Calculated properties

optB86b-vdW gives HgO2Pt (C2/m, no. 12) a net magnetic moment μ of 0.00 μ_B/atom.
r²SCAN gives Er7Ni2Te2 (Imm2, no. 44) (remark: 4f moments left out) a net magnetic moment μ of 0.04 μ_B/atom.
r2SCAN+rVV10 predicts that Al2CaN4Ta (P-3m1, no. 164) has a net magnetic moment μ of 0.00 μ_B/atom.
r²SCAN gives In4Ge5Se4Br2 (R-3m) a net magnetic moment μ of 0.00 μ_B/atom.
r²SCAN gives Cl4Cs2Si (Cm, no. 8) a net magnetic moment μ of 0.00 μ_B/atom.
r²SCAN predicts that La3Bi3Te2 (I4/mmm) has a net magnetic moment μ of 0.00 μ_B/atom.
r²SCAN predicts that BC (F-43m, no. 216) has a net magnetic moment μ of 0.00 μ_B/atom.
PBEsol predicts that C2GeTh3 (P63/mmc, no. 194) has a net magnetic moment μ of 0.00 μ_B/atom.
r²SCAN predicts that ordered Hf0.5Zr0.5O2 (I41/a, no. 88) has a net magnetic moment μ of 0.00 μ_B/atom.
r2SCAN+rVV10 gives CuLiS3Zr (Cm, no. 8) a net magnetic moment μ of 0.00 μ_B/atom.
r2SCAN+rVV10 gives AgClF2Rb (I4/mcm, no. 140) a net magnetic moment μ of 0.00 μ_B/atom.
r2SCAN+rVV10 predicts that Ag2I2TeZn (P63mc, no. 186) has a net magnetic moment μ of 0.00 μ_B/atom.
r²SCAN predicts that nickel monosilicide (P-62m, no. 189) (remark: the magnetic order is undecided) has a net magnetic moment μ of 0.06 μ_B/atom.
r²SCAN predicts that InMg2 (P-62m, no. 189) has a net magnetic moment μ of 0.00 μ_B/atom.
r2SCAN+rVV10 gives CsNi2Te2 (I4/mmm) (remark: the magnetic order is undecided) a net magnetic moment μ of 0.31 μ_B/atom.
r2SCAN+rVV10 gives AuFSSr (Cmme, no. 67) a net magnetic moment μ of 0.00 μ_B/atom.
r²SCAN predicts that FeIr6Sc (P4/mmm, no. 123) has a net magnetic moment μ of 0.00 μ_B/atom.
r²SCAN gives B4Mg3 (Immm, no. 71) a net magnetic moment μ of 0.00 μ_B/atom.
r²SCAN gives Lu3Nb2C5 (R-3m) a net magnetic moment μ of 0.00 μ_B/atom.
r²SCAN predicts that LiMgPPt (F-43m, no. 216) has a net magnetic moment μ of 0.00 μ_B/atom.
r2SCAN+rVV10 predicts that PbCd2I3Cl3 (R3) has a net magnetic moment μ of 0.00 μ_B/atom.
r²SCAN predicts that ordered K0.5Na0.5H (R-3m, no. 166) has a net magnetic moment μ of 0.00 μ_B/atom.
r2SCAN+rVV10 predicts that Li7Ba2Au (I4/mmm) has a net magnetic moment μ of 0.01 μ_B/atom.
r2SCAN+rVV10 gives stannite Cu2CdSnSe4 (I-42m) a net magnetic moment μ of 0.00 μ_B/atom.